{"formula": "MgCd3SeS3", "sg": "R3m", "xc": "r²SCAN+D3(BJ)-ATM", "hole effective mass (harmonic mean over directions) [m_e]": 0.454, "highest Γ-point phonon frequency of the simulation cell [cm-1]": 334.6, "mixing enthalpy with respect to P-43m MgCd3S4 and P-43m MgCd3Se4 [meV atom⁻¹]": 4.490}